Calculated properties

Formula; Space group; Method; Bulk modulus [GPa]
A15 Mo3Ge; Pm-3n; r²SCAN; 253